First-principles data

## PtPbS<sub>3</sub>Te [P3m1]
DFT (LDA) results
average DOS within approximately ±0.2 eV of the Fermi level: 0.372 states/eV per atom

## GaZnAg<sub>2</sub> [I-4m2]
DFT (r2SCAN) results
average DOS within approximately ±0.2 eV of the Fermi level: 0.293 states/eV per atom
average Fermi velocity: 9.456 10⁵ m/s
isotropically averaged Drude plasma energy: 7.181 eV
Drude ħω_p (ab-plane component): 7.859 eV
bare c-axis plasma frequency ω<sub>p</sub>,c: 5.584 eV
(ρλ)_avg over directions: 10.92 10⁻¹⁶ Ω m²

## Au<sub>3</sub>YGe [P4mm]
AM05 results
average DOS within approximately ±0.2 eV of the Fermi level: 0.435 states/eV per atom

## CuInGe2O6 [R3]
DFT (r2SCAN) results
average DOS within approximately ±0.2 eV of the Fermi level: 0.638 states/eV per atom

## TiIr2Ga [Fm-3m]
PBEsol+SOC results
average DOS within approximately ±0.2 eV of the Fermi level: 1.152 states/eV per atom

## GaNb<sub>2</sub>SnSb<sub>2</sub> [P-4m2]
DFT-PBEsol results
average DOS within approximately ±0.2 eV of the Fermi level: 0.386 states/eV per atom
arithmetic mean of the Voigt and Reuss shear moduli: 86.99 GPa
VRH-averaged elastic modulus E: 212.7 GPa
elastic stiffness coefficient c<sub>11</sub>: 209.2 GPa
elastic stiffness coefficient c<sub>12</sub>: 100.0 GPa
elastic stiffness coefficient c<sub>13</sub>: 66.68 GPa

## PdPtMg<sub>2</sub> [Cmmm]
r2SCAN+SOC results
average DOS within approximately ±0.2 eV of the Fermi level: 0.221 states/eV per atom
average Fermi velocity: 9.957 10⁵ m/s

## CoRh<sub>2</sub>Mo<sub>3</sub> [P-6m2], under 2 GPa pressure
SCAN results
average DOS within approximately ±0.2 eV of the Fermi level: 0.926 states/eV per atom
spin polarization around the Fermi energy: -5.49 %
maximum spin magnetic moment on a single atom: 1.276 μ_B

## PtRu<sub>2</sub> [I4/mmm]
WC results
average DOS within approximately ±0.2 eV of the Fermi level: 0.891 states/eV per atom
average Fermi velocity: 5.351 10⁵ m/s

## Ni<sub>2</sub>V<sub>3</sub> [I4/mmm], uniaxially strained by +2% along [001], zero transverse strain
BLYP results
average DOS within approximately ±0.2 eV of the Fermi level: 1.027 states/eV per atom
energy difference ΔE with respect to the unstrained lattice: 4.662 meV/atom
tension-positive uniaxial stress: 5.904 GPa

## AlTaTiC [P-3m1]
DFT (LDA) results
average DOS within approximately ±0.2 eV of the Fermi level: 0.280 states/eV per atom

## BaAu3Ag2 [P6/mmm]
WC results
average DOS within approximately ±0.2 eV of the Fermi level: 0.507 states/eV per atom

## RhZnF<sub>6</sub> [R-3], +1.6% (0001) biaxial strain
DFT-PBEsol results
average DOS within approximately ±0.2 eV of the Fermi level: 0.839 states/eV per atom
spin polarization around the Fermi energy: -95.41 %
maximum spin magnetic moment on a single atom: 0.573 μ_B
energy difference ΔE with respect to the unstrained lattice: 0.772 meV/atom
direction-averaged in-plane stress σ<sub>ip</sub> (positive for tension): 0.577 GPa

## CuAlN [P4/nmm], under 12 GPa pressure
DFT (LDA) results
average DOS within approximately ±0.2 eV of the Fermi level: 0.093 states/eV per atom

## CaLa2AlO [P4/mmm]
hybrid DFT (HSE06) results
average DOS within approximately ±0.2 eV of the Fermi level: 0.387 states/eV per atom
arithmetic mean of the Voigt and Reuss shear moduli: 42.75 GPa
VRH-averaged elastic modulus E: 105.4 GPa
elastic stiffness coefficient c<sub>11</sub>: 133.2 GPa
elastic stiffness coefficient c<sub>12</sub>: 29.50 GPa
elastic stiffness coefficient c<sub>13</sub>: 41.76 GPa

## AuMoZr<sub>2</sub> [P4/mmm]
hybrid DFT (HSE06) results
average DOS within approximately ±0.2 eV of the Fermi level: 0.617 states/eV per atom
average Fermi velocity: 4.662 10⁵ m/s

## TiTa<sub>2</sub>Si<sub>2</sub>C<sub>5</sub> [P3m1], -4.5% (11-20) biaxial strain
DFT (r2SCAN) results
average DOS within approximately ±0.2 eV of the Fermi level: 0.211 states/eV per atom
energy difference ΔE with respect to the unstrained lattice: 59.08 meV/atom
direction-averaged in-plane stress σ<sub>ip</sub> (positive for tension): -15.49 GPa

## PtHf<sub>2</sub>Se<sub>6</sub> [P-3m1], lattice fixed to that of Hf<sub>2</sub>PtS<sub>6</sub>
HSE06+D3(BJ) results
average DOS within approximately ±0.2 eV of the Fermi level: 0.093 states/eV per atom

## RhPt3 [Pm-3m]
SCAN+rVV10 results
average DOS within approximately ±0.2 eV of the Fermi level: 1.584 states/eV per atom
average Fermi velocity: 3.896 10⁵ m/s

## NiZrSi<sub>2</sub> [P4/nmm]
r2SCAN-L results
average DOS within approximately ±0.2 eV of the Fermi level: 0.640 states/eV per atom

## SrAg2P2 [I4/mmm], on the lattice of SrPd2P2
DFT (r2SCAN) results
average DOS within approximately ±0.2 eV of the Fermi level: 0.158 states/eV per atom
isotropically averaged Drude plasma energy: 2.837 eV
Drude ħω_p (ab-plane component): 2.993 eV
bare c-axis plasma frequency ω<sub>p</sub>,c: 2.499 eV
(ρλ)_avg over directions: 42.87 10⁻¹⁶ Ω m²
ρλ perpendicular to the c-axis: 37.68 10⁻¹⁶ Ω m²

## Mo<sub>5</sub>W<sub>2</sub>Zr [I4/mmm]
DFT (r2SCAN) results
average DOS within approximately ±0.2 eV of the Fermi level: 0.507 states/eV per atom

## LaCuGa2Al4 [P4/mmm], on the lattice of LaAuGa2Al4
DFT-PBEsol results
average DOS within approximately ±0.2 eV of the Fermi level: 0.278 states/eV per atom

## ordered Ga<sub>0.4</sub>Al<sub>0.6</sub> [R-3m]
DFT-PBEsol results
average DOS within approximately ±0.2 eV of the Fermi level: 0.420 states/eV per atom
isotropically averaged Drude plasma energy: 11.83 eV
Drude ħω_p (ab-plane component): 11.56 eV
bare c-axis plasma frequency ω<sub>p</sub>,c: 12.36 eV
(ρλ)_avg over directions: 5.264 10⁻¹⁶ Ω m²
ρλ perpendicular to the c-axis: 5.465 10⁻¹⁶ Ω m²

## In<sub>2</sub>Sc<sub>6</sub>O [Fm-3m]
DFT (r2SCAN) results
average DOS within approximately ±0.2 eV of the Fermi level: 1.097 states/eV per atom

## Al<sub>6</sub>ZnY<sub>2</sub> [C2/m]
HISS results
average DOS within approximately ±0.2 eV of the Fermi level: 0.224 states/eV per atom

## Pd<sub>2</sub>Re [Cmcm]
DFT (LDA) results
average DOS within approximately ±0.2 eV of the Fermi level: 0.743 states/eV per atom

## SnCuGe<sub>2</sub>O<sub>6</sub> [R3]
vdW-DF3-opt2 results
average DOS within approximately ±0.2 eV of the Fermi level: 0.405 states/eV per atom

## ordered Au<sub>2</sub>Sb<sub>0.5</sub>P<sub>0.5</sub>Bi [I-4]
DFT (r2SCAN) results
average DOS within approximately ±0.2 eV of the Fermi level: 0.469 states/eV per atom

## BaRh2Sn [R-3m], +0.75% uniaxial strain along [0001]
r2SCAN+SOC results
average DOS within approximately ±0.2 eV of the Fermi level: 0.691 states/eV per atom
average Fermi velocity: 4.346 10⁵ m/s
energy difference ΔE with respect to the unstrained lattice: 0.356 meV/atom
tension-positive uniaxial stress: 0.624 GPa

## Ti<sub>2</sub>Hf [P-6m2]
DFT-PBEsol results
average DOS within approximately ±0.2 eV of the Fermi level: 1.100 states/eV per atom
average Fermi velocity: 2.468 10⁵ m/s
isotropically averaged Drude plasma energy: 3.641 eV
Drude ħω_p (ab-plane component): 3.635 eV
bare c-axis plasma frequency ω<sub>p</sub>,c: 3.654 eV
(ρλ)_avg over directions: 11.80 10⁻¹⁶ Ω m²

## Sr2In [I4/mmm]
OFR2 results
average DOS within approximately ±0.2 eV of the Fermi level: 0.764 states/eV per atom
average Fermi velocity: 4.856 10⁵ m/s